DFT results

With RPBE on r2SCAN geometries, we obtain for solute Cu atoms in hexagonal titanium in P63/mmc, no. 194 (remark: the same calculation in r2SCAN missed its lab check on differences between solutes) an activation energy for vacancy-mediated diffusion at equilibrium, referenced to the most stable site of 2.78 eV.
Calculations on an isolated pair of neutral Os atoms (lowest electronic state found, spin-unrestricted) with scalar-relativistic r2SCAN yield a difference between the numbers of majority- and minority-spin electrons at 1.6 Å of 2, a difference between the numbers of majority- and minority-spin electrons at 1.8 Å of 2 and a difference between the numbers of majority- and minority-spin electrons at 2 Å of 4.
Calculations on a nickel antisite on the aluminum site (Ni_Al) in orthorhombic Al3Ni in Pnma, no. 62 (crystallographic Al site with multiplicity 4 and Wyckoff letter c) with PBEsol + defect scattering theory (remark: not checked against measurements) yield an orientationally averaged specific residual resistivity (dilute limit) of 19.7 μΩ cm per at.%.
Calculations on H solute at the (11-21)[1-100] symmetrical tilt grain boundary in hcp Ru (Γ = 1/0.84 atoms/nm²) with PBEsol (remark: the same calculation in r2SCAN missed its lab check) yield an energy change on moving the solute from an interstitial site in bulk Ru to the most stable segregation site of 0.01 eV.
Calculations on an O atom (bonded to 1 In, 1 Ga and 1 Zn; 2.44 Å from the defect) at interstitial H (charge +1; as a hydroxyl; nearest metals Zn at 2.3 Å, In at 2.6 Å, In at 2.7 Å, In at 2.9 Å and In at 2.9 Å) in amorphous In-Ga-Zn oxide (In:Ga:Zn = 2:1:1) with LAK on r2SCAN geometries (remark: such values missed their lab check; a learned potential made the glass) yield an oxygen-17 quadrupolar coupling C_Q of 4.75 MHz.
With PBE0-D3(BJ)//ωB97X-D3(BJ), we obtain for the gas-phase dissociative ionization e⁻ + ZrCl2(NEt2) → ZrCl2⁺ + NEt2 + 2 e⁻ (remark: not checked against measurements) a thermodynamic threshold energy at 0 K of 11.23 eV.
With HSE06 on r2SCAN geometries, we obtain for a Zn atom (bonded to 5 O; 3.01 Å from the defect) at an O vacancy (charge +2; the missing O was bonded to 4 In; nearest metals In at 2.1 Å, In at 2.2 Å, In at 2.4 Å, In at 2.8 Å and Zn at 3.0 Å) in a-InZnO (In:Zn = 1:2) (remark: such values missed their lab check; a learned potential made the glass; includes a lasting rearrangement of the glass; the sign means little, as η is near 1) an electric quadrupole interaction constant C_Q(⁶⁷Zn) of -23.9 MHz.
With r2SCAN-D4//ωB97X-D3(BJ), we obtain for the gas-phase dissociative electron attachment e⁻ + pyrrolidine → C4H8N (SMILES [CH]1CCCN1) + H⁻ (remark: not checked against measurements) a thermodynamic threshold energy at 0 K of 2.90 eV.
With a collision-limit estimate on PBE0-D3(BJ), we obtain for the gas-phase reaction Zn(acac)2(NH2Me) → Zn(acac)2 + MeNH2 (acac: acetylacetonato) (remark: not checked against measurements) an upper-bound log10 k(p→∞) at 200 °C, with k in s⁻¹ of 12.5.
With r2SCAN+rVV10//rev-vdW-DF2, we obtain for the (012) surface of Ni2Si in Pnma (outer planes as cut: Si/Si/Ni/Ni at depths of 0.0/0.1/0.4/0.5 Å, axes: 5.0 × 3.7 × 7.0 Å) (remark: not checked against measurements) a work function Φ of 5.1 eV. As measured, Ni2Si (Pnma) has a work function of 4.94 eV.
With PBEsol, we obtain for Cu substituting for Co at the coincidence interface of Si-terminated CoSi2(111) with β-Si3N4(0001) (solute coverage 1 atom per 0.49 nm², 4:1 coincidence cell, 0° rotation, Si3N4 strained -1.2% and -1.2%) (remark: not checked against measurements; an idealized interface, with no sites tried inside the Si3N4) an E_seg at the most stable segregation site, relative to a substitutional site in bulk CoSi2 (negative if bound) of -0.45 eV.
With ωB97X-D3(BJ), we obtain for gaseous AlCl(OtBu)⁺ (singlet, rearranged, cation of: (tert-butoxo)chloroaluminium) a Hirshfeld atomic charge of Al of 0.82 e and a Hirshfeld atomic charge of Cl of -0.05 e.